cubic AlZnRhTi (F-43m) by r2SCAN => ΔHf -0.7 eV per atom
monoclinic Ni₂SiP (P2₁/c) by r2SCAN => ΔHf -0.4 eV per atom